{"formula": "AlTa6Ge", "sg": "C2, No. 5", "xc": "GGA-PBE", "density [g/cm³]": 13.91, "energy above competing phases [meV/atom]": 61, "cohesive energy [eV/atom]": 7.17, "states at Fermi level [per eV per atom]": 0.73}
{"formula": "NiMn2F6", "sg": "P2/m", "xc": "r2SCAN+U", "density [g/cm³]": 4.00}
{"formula": "AsF5", "sg": "P63/mmc, No. 194", "xc": "r²SCAN", "density [g/cm³]": 3.19, "energy above competing phases [meV/atom]": -227, "cohesive energy [eV/atom]": 3.43}
{"formula": "OsCr2O6", "sg": "P42/mnm, No. 136", "xc": "r2SCAN+U", "density [g/cm³]": 7.12, "states at Fermi level [per eV per atom]": 0.361}
{"formula": "CuF6", "sg": "R-3, No. 148", "xc": "r²SCAN", "density [g/cm³]": 3.43, "energy above competing phases [meV/atom]": 312, "cohesive energy [eV/atom]": 1.97, "states at Fermi level [per eV per atom]": 0.95}
{"formula": "Pm4N2Se3", "sg": "C2/m, No. 12", "xc": "r2SCAN+rVV10", "density [g/cm³]": 6.32, "energy above competing phases [meV/atom]": -19}
{"formula": "CrKTe", "sg": "P4/nmm, No. 129", "xc": "r²SCAN", "density [g/cm³]": 4.10, "energy above competing phases [meV/atom]": 133, "cohesive energy [eV/atom]": 2.84}
{"formula": "CoCa2O4", "sg": "Pnma, No. 62", "xc": "r2SCAN+U", "density [g/cm³]": 3.34, "energy above competing phases [meV/atom]": 39}
{"formula": "TlSbP2Se6", "sg": "P-31c, No. 163", "xc": "r2SCAN+rVV10", "density [g/cm³]": 5.11, "energy above competing phases [meV/atom]": 48, "cohesive energy [eV/atom]": 3.06}
{"formula": "CaSrGe", "sg": "Pnma, No. 62", "xc": "GGA-PBE", "density [g/cm³]": 3.58, "energy above competing phases [meV/atom]": -36, "cohesive energy [eV/atom]": 3.03}
{"formula": "AlCoCl5", "sg": "C2/c, No. 15", "xc": "r2SCAN+U", "density [g/cm³]": 2.45, "energy above competing phases [meV/atom]": 44}
{"formula": "Be2IrMn", "sg": "Fm-3m, No. 225", "xc": "r²SCAN", "density [g/cm³]": 10.30, "cohesive energy [eV/atom]": 5.02, "states at Fermi level [per eV per atom]": 0.208}